Calculated properties

Within DFT (r2SCAN), YCo2Al8 (Pbam) is found to have a free-carrier plasma frequency of 2.46 eV, an RMS Fermi velocity of 3.17 ×10⁵ m/s, a ρλ of 29.2 ×10⁻¹⁶ Ω m², a min. plasma freq. of 1.55 eV, a maximum plasma frequency of 3.41 eV and a ρλ product along the best axis of 17.4 ×10⁻¹⁶ Ω m². YCoNi2Ga4 (R-3m) was studied in DFT (r2SCAN), where its free-carrier plasma frequency equals 3.52 eV, its RMS Fermi velocity equals 4.11 ×10⁵ m/s, its ρλ equals 17.4 ×10⁻¹⁶ Ω m², its min. plasma freq. equals 2.25 eV, its maximum plasma frequency equals 4.01 eV and its ρλ product along the best axis equals 13.9 ×10⁻¹⁶ Ω m².